Simulation summary

the RPA on formation and cohesion (on r2SCAN's orbitals) gives Ba3Ga4 (Immm) an atomisation energy per atom within the random phase approximation (RPA) of 2.78 eV/atom and a RPA formation energy of -0.455 eV/atom.
the RPA on formation and cohesion (on r2SCAN's orbitals) predicts that ordered Zr0.75Ti0.25N (R-3m) has an atomisation energy per atom within the random phase approximation (RPA) of 6.99 eV/atom.
the RPA on formation and cohesion (on r2SCAN's orbitals) gives ordered Ga0.75Al0.25Sb (P-43m) an atomisation energy per atom within the random phase approximation (RPA) of 3.05 eV/atom and a RPA formation energy of -0.255 eV/atom.
the RPA on formation and cohesion (on r2SCAN's orbitals) predicts that Ba3MgNbO9Ta (P3m1) has an atomisation energy per atom within the random phase approximation (RPA) of 6.18 eV/atom and a RPA formation energy of -3.26 eV/atom.
the RPA on formation and cohesion (on r2SCAN's orbitals) predicts that BNa3P2 (P21/c) has an atomisation energy per atom within the random phase approximation (RPA) of 3.03 eV/atom and a RPA formation energy of -0.48 eV/atom.
the RPA on formation and cohesion (on r2SCAN's orbitals) gives Cu2GaAlTe4 (I-4) an atomisation energy per atom within the random phase approximation (RPA) of 3.12 eV/atom and a RPA formation energy of -0.46 eV/atom.
the RPA on formation and cohesion (on r2SCAN's orbitals) predicts that Au8Cd (I4/mmm) has an atomisation energy per atom within the random phase approximation (RPA) of 3.10 eV/atom and a RPA formation energy of -0.07 eV/atom.
the RPA on formation and cohesion (on r2SCAN's orbitals) gives H3N (P213) an atomisation energy per atom within the random phase approximation (RPA) of 3.19 eV/atom and a RPA formation energy of -0.25 eV/atom.
the RPA on formation and cohesion (on r2SCAN's orbitals) predicts that TaZn3 (Pm-3m) has an atomisation energy per atom within the random phase approximation (RPA) of 2.93 eV/atom and a RPA formation energy of -0.08 eV/atom.
the RPA on formation and cohesion (on r2SCAN's orbitals) predicts that B4Mo3Ti3 (Amm2) has an atomisation energy per atom within the random phase approximation (RPA) of 6.18 eV/atom.
the RPA on formation and cohesion (on r2SCAN's orbitals) predicts that Sr4N2IBr (R-3m) has an atomisation energy per atom within the random phase approximation (RPA) of 3.65 eV/atom and a RPA formation energy of -1.40 eV/atom.
the RPA on formation and cohesion (on r2SCAN's orbitals) predicts that Cu3Zn (I4/mmm) has an atomisation energy per atom within the random phase approximation (RPA) of 2.81 eV/atom and a RPA formation energy of -0.091 eV/atom. Experiment gives Cu3Zn (phase not stated) a formation enthalpy of -30.1 kJ/mol (298 K).